Calculated properties

At the r2SCAN+rVV10 level, PrCd (110) on top of Mg2Ge (110) shows a shortest nearest-neighbour distance across the interface of 2.79 angstrom and an interface dipole of -0.326 eV.

According to r2SCAN+rVV10, Na2Te (110) on top of trigonal SiO2 (10-10) has a shortest nearest-neighbour distance across the interface of 2.05 angstrom.

According to r2SCAN+rVV10, Au (111) on top of BaS3 (101), fit 2 has a shortest nearest-neighbour distance across the interface of 2.40 angstrom and an interface dipole of 1.25 eV.

At the r2SCAN+rVV10 level, TbHg (100) on top of cubic PbTiO3 (100) shows a shortest nearest-neighbour distance across the interface of 2.29 angstrom and an interface dipole of -0.233 eV.

At the r2SCAN+rVV10 level, MgH2 (110) on top of Si (100) shows a shortest nearest-neighbour distance across the interface of 1.57 angstrom and an interface dipole of -1.14 eV.

According to r2SCAN+rVV10, NaI (100) on top of Si (100), fit 4 has a shortest nearest-neighbour distance across the interface of 2.79 angstrom and an interface dipole of -1.33 eV.

At the r2SCAN+rVV10 level, Zr2Si (001) on top of cubic GeTe (100) shows a shortest nearest-neighbour distance across the interface of 2.45 angstrom and an interface dipole of -0.225 eV.

At the r2SCAN+rVV10 level, NbO (110) on top of Bi2O2Se (103) shows a shortest nearest-neighbour distance across the interface of 1.98 angstrom and an interface dipole of -1.02 eV.